Computed values

MS-PBEl predicts that W₂Ta (Fd3̄m) has an average volume per atom of 17.1 Å³/atom.